First-principles data

MnSr2NaH6 [Fm-3m, No. 225] was studied in r2SCAN shifted to the HSE06 gap, where its photon energy at which the direct absorption coefficient reaches 10 μm⁻¹ equals 3.88 eV, its direct optical absorption coefficient α at λ = 589 nm equals 0.00 per μm and its photovoltaic efficiency limit of a 0.5 μm film from direct optical transitions equals 2.2 %.
Within r2SCAN shifted to the HSE06 gap, RbCrVS3 [P21/m] is found to have a photon energy at which the direct absorption coefficient reaches 10 μm⁻¹ of 1.37 eV, a direct optical absorption coefficient α at λ = 589 nm of 30 per μm and a photovoltaic efficiency limit of a 0.5 μm film from direct optical transitions of 1.4 %.
Within r2SCAN shifted to the HSE06 gap + spin-orbit coupling, PbCaRb2F6 [Fm-3m, No. 225] is found to have a photon energy at which the direct absorption coefficient reaches 10 μm⁻¹ of 5.77 eV, a direct optical absorption coefficient α at λ = 589 nm of 0.00 per μm and a photovoltaic efficiency limit of a 0.5 μm film from direct optical transitions of 0.0 %.
C28H30N4O2S2 [P-1, No. 2] was studied in r2SCAN+rVV10 shifted to the HSE06 gap, where its photon energy at which the direct absorption coefficient reaches 10 μm⁻¹ equals 1.68 eV and its photovoltaic efficiency limit of a 0.5 μm film from direct optical transitions equals 16.5 %.
Within r2SCAN shifted to the HSE06 gap, ZnFrF3 [Pm-3m, No. 221] is found to have a photon energy at which the direct absorption coefficient reaches 10 μm⁻¹ of 7.69 eV, a direct optical absorption coefficient α at λ = 589 nm of 0.00 per μm and a photovoltaic efficiency limit of a 0.5 μm film from direct optical transitions of 0.0 %.
KBaIrH6 [F-43m] was studied in r2SCAN shifted to the HSE06 gap + spin-orbit coupling, where its photon energy at which the direct absorption coefficient reaches 10 μm⁻¹ equals 5.32 eV, its direct optical absorption coefficient α at λ = 589 nm equals 0.00 per μm and its photovoltaic efficiency limit of a 0.5 μm film from direct optical transitions equals 0.0 %.
Within r2SCAN shifted to the HSE06 gap + spin-orbit coupling, CsRb2IrH6 [Fm-3m] is found to have a photon energy at which the direct absorption coefficient reaches 10 μm⁻¹ of 5.15 eV, a direct optical absorption coefficient α at λ = 589 nm of 0.00 per μm and a photovoltaic efficiency limit of a 0.5 μm film from direct optical transitions of 0.0 %.
Within r2SCAN+rVV10 shifted to the HSE06 gap, Cs3TeO4Cl [P-43m, No. 215] is found to have a photon energy at which the direct absorption coefficient reaches 10 μm⁻¹ of 5.65 eV, a direct optical absorption coefficient α at λ = 589 nm of 0.00 per μm and a photovoltaic efficiency limit of a 0.5 μm film from direct optical transitions of 0.0 %.
ZrSnF6 [Fm-3m] was studied in r2SCAN shifted to the HSE06 gap, where its photon energy at which the direct absorption coefficient reaches 10 μm⁻¹ equals 5.94 eV, its direct optical absorption coefficient α at λ = 589 nm equals 0.00 per μm and its photovoltaic efficiency limit of a 0.5 μm film from direct optical transitions equals 0.0 %.
Pb3RaCl8 [Pm-3m, No. 221] was studied in r2SCAN shifted to the HSE06 gap + spin-orbit coupling, where its photon energy at which the direct absorption coefficient reaches 10 μm⁻¹ equals 4.47 eV, its direct optical absorption coefficient α at λ = 589 nm equals 0.00 per μm and its photovoltaic efficiency limit of a 0.5 μm film from direct optical transitions equals 0.0 %.
NiSrCs2F6 [Fm-3m, No. 225] was studied in r2SCAN+U shifted to the HSE06 gap, where its photon energy at which the direct absorption coefficient reaches 10 μm⁻¹ equals 6.91 eV, its direct optical absorption coefficient α at λ = 589 nm equals 0.00 per μm and its photovoltaic efficiency limit of a 0.5 μm film from direct optical transitions equals 0.0 %.
Within r2SCAN+rVV10 shifted to the HSE06 gap, TbNaFr2I6 [Fm-3m, No. 225] is found to have a photon energy at which the direct absorption coefficient reaches 10 μm⁻¹ of 4.53 eV, a direct optical absorption coefficient α at λ = 589 nm of 0.00 per μm and a photovoltaic efficiency limit of a 0.5 μm film from direct optical transitions of 0.0 %.
murdochite-type MnNi6O8 was studied in r2SCAN+U shifted to the HSE06 gap, where its photon energy at which the direct absorption coefficient reaches 10 μm⁻¹ equals 4.03 eV, its direct optical absorption coefficient α at λ = 589 nm equals 0.00 per μm and its photovoltaic efficiency limit of a 0.5 μm film from direct optical transitions equals 0.5 %.
Within r2SCAN+rVV10 shifted to the HSE06 gap, K2PtCl6-type HfRb2Cl6 is found to have a photon energy at which the direct absorption coefficient reaches 10 μm⁻¹ of 5.70 eV, a direct optical absorption coefficient α at λ = 589 nm of 0.00 per μm and a photovoltaic efficiency limit of a 0.5 μm film from direct optical transitions of 0.0 %.
Within r2SCAN shifted to the HSE06 gap + spin-orbit coupling, Al3LuPb2O8 [Pn-3m, No. 224] is found to have a photon energy at which the direct absorption coefficient reaches 10 μm⁻¹ of 4.67 eV, a direct optical absorption coefficient α at λ = 589 nm of 0.00 per μm and a photovoltaic efficiency limit of a 0.5 μm film from direct optical transitions of 0.0 %.